DFT results

r2SCAN+rVV10 run on amorphous Ga2O3, reaction Ga-O + HCl → Ga-Cl + H-O of one molecule with one Ga-O bond, at one 1.84 Å bond picked for a low transition state, with the attacked Ga bonded to 4 O, and the leaving O to 3 Ga at angles of 94° and 118° to the bond (remark: this method missed its lab check on reaction energies; a learned potential made the glass; other bonds change too; the search is unsure in glasses with a metal; the molecule splits at another bond first; the attacked bond doesn't fully break) finished: overall reaction energy from the free gas molecule and guest-free glass to the product (negative if downhill) = -0.51 eV